Q: What does Boltzmann equation in r2SCAN+rVV10, with Zn's mass set to 24.3 give for MgZnS2 in P-4m2 (temperature: 300, grain: 20, mass of: Zn, mass: 24.3)?
A: The orientation-averaged phonon thermal conductivity at 300 K from the Boltzmann transport equation using r²SCAN and a modified mass for one element is 34.03 W/(m K), the lattice thermal conductivity along the most conductive direction at 300 K (BTE, r2SCAN, atomic mass of one element changed) is 35.43 W/(m K), the minimum over directions of the lattice thermal conductivity κ_l at 300 K from r2SCAN Boltzmann transport with mass substitution on one element is 31.23 W/(m K), the κ_lat anisotropy ratio (max/min) at 300 K from the r2SCAN phonon BTE with mass substitution on a single element is 1.13, the isotopically pure average lattice thermal conductivity at 300 K (r2SCAN, BTE, one element's mass changed) is 35.75 W/(m K) and the mean fractional linewidth ⟨Γ/ω⟩ at T = 300 K from the phonon BTE (r2SCAN, one element assigned a different mass) is 0.68 %.

Q: What does DFT-r2SCAN give for the Cu₁₁Zn₃GeS₁₅(010) surface in Cm?
A: The surface formation energy is 0.52 J m⁻².